Computed values

crystal, symmetry, case, theory, result
AgHg(SeO4)2, P-1, kelvin: 600, "PBEsol+DMFT on the frontier bands at 600 K, paramagnetic", "PM-phase bandgap Eg with the frontier bands treated in DMFT 2.7 eV; persistent local magnetic moment along one axis in the paramagnetic state (frontier-band DMFT) 1 Bohr magnetons; instantaneous m_loc along one axis (DMFT, frontier bands) 1 Bohr magnetons"
tetragonal TiTcO4, "I41md, #109", "bands: r2scan, kelvin: 600", "r²SCAN+DMFT on the frontier bands at 600 K, paramagnetic", PM-phase bandgap Eg with the frontier bands treated in DMFT 1.4 eV; persistent local magnetic moment along one axis in the paramagnetic state (frontier-band DMFT) 2.9 Bohr magnetons